DFT results

Q: What does r²SCAN+rVV10 give for a T-phase (P42/nmc) ZrO2 (101) film with 6 layers of metal ions and vacuum on both sides (orientation referred to a 3.6 Å × 3.6 Å × 5.2 Å cell, uncovered faces, each 45 Å² cell containing 2 Ga in place of central-layer Zr plus 1 O vacancy) (remark: not checked against measurements; the doped film is only metastable)?
A: The average ECN of Ga is 3.95, the average Ga–ligand distance in the first coordination shell is 1.874 Å, the mean Ga Bader charge is 1.92 e, the minimum Ga–Ga separation is 5.36 Å, the shortest Ga–V_O distance is 2.57 Å and the average change in host bond vectors far from the dopant sites is 0.14 Å.